First-principles data

Formula & Symmetry & Case & Theory & Remark & Result \\
\hline
Ba$_{2}$Ga$_{3}$Si & Fmmm, No. 69 & Si-site Cu (Cu$_\text{Si}$), 1/4 substitution & HSE06 & - & DOS near E$_{F}$ (about ±0.4 eV) 0.405 states/eV per atom \\
TiSnS$_{4}$ & I$\bar{4}$, No. 82 & Ti-site In (In$_\text{Ti}$), 1/5 substitution & r²SCAN & - & unit cell dimension a 5.612 Å; unit-cell edge length c 10.24 Å; mean dopant–neighbour distance over the 4 closest atoms 2.470 Å; volume change per atom 0.103 % \\
ordered Ga$_{0.75}$Al$_{0.25}$P$_{0.75}$Sb$_{0.25}$ & Amm2, No. 38 & Al-site Zn (Zn$_\text{Al}$), 1/4 substitution & HSE06 & - & calculated largest eigenvalue gap in the neighborhood of the Fermi level 0.258 eV; calculated HOMO-LUMO gap 0.000 eV \\
V3Au2 & I4/mmm & neutral V vacancy (8-fold site), 25-atom cell & r²SCAN & - & average outward displacement of the defect's nearest neighbors -0.074 Å; maximum host-atom displacement 0.081 Å \\
YScCu$_{2}$Te$_{4}$ & P2/m, No. 10 & - & HSE06 & - & calculated largest eigenvalue gap in the neighborhood of the Fermi level 0.822 eV; calculated HOMO-LUMO gap 0.822 eV \\
Ti$_{2}$Pt$_{2}$Pd & P4/mbm, No. 127 & (100) face, 10.9-Å-thick slab & LDA & - & DOS near E$_{F}$ (about ±0.2 eV) 1.103 states/eV per atom \\
SrAu$_{4}$Sb & F$\bar{4}$3m, No. 216 & neutral O at an interstitial site (O$_\text{i}$), 24-atom simulation cell, with respect to the elemental phases & r²SCAN & doubtful & E$_{form}$ -1.44 eV \\
Ga6NP5 & C222 & neutral O interstitial, 24-atom cell, from the pure elements & PBEsol & - & E$_{form}$ -1.36 eV \\